Simulation summary

crystal  space group  case  method  remark  result
4H-SiC  P63mc  As on Si's site next to Cl on C's site, 4H polytype, charge -1, spin 1/2, on the hexagonal site of C and the hexagonal site of Si, about C1 symmetry, nucleus: C with 4 Si at 1.87 to 1.89 Å, 4.41 Å from the atom with the most spin  r²SCAN on HSE06 geometries  in a test radical the isotropic part was over 25% off the all-electron value  isotropic ¹³C hyperfine coupling a 27.4 MHz; axial ¹³C hyperfine coupling b (A∥ = a + 2b) 1.16 MHz
diamond (C)  -  Be_C–H_i, charge 0, spin 1/2, about Cs symmetry, nucleus: C with 4 C at 1.50 to 1.56 Å, 1.5 Å from the atom with the most spin  PBEsol on HSE06 geometries  probably depends on the cell's size  isotropic ¹³C hyperfine coupling a -4.06 MHz; axial ¹³C hyperfine coupling b (A∥ = a + 2b) 2.10 MHz; net spin on the atom (in its Voronoi cell) 0.012 electrons
sapphire (Al2O3)  -  C_Al–Ca_Al, charge -3, spin 1/2, about C1 symmetry, nucleus: C with 2 O at 1.41 to 1.46 Å, 1 Al at 2.04 Å and 1 Ca at 2.75 Å, part of the defect and with the most spin  DD-PBE0 on HSE06 geometries  -  isotropic ¹³C hyperfine coupling a 322 MHz; axial ¹³C hyperfine coupling b (A∥ = a + 2b) 84.8 MHz; net spin on the atom (in its Voronoi cell) 0.745 electrons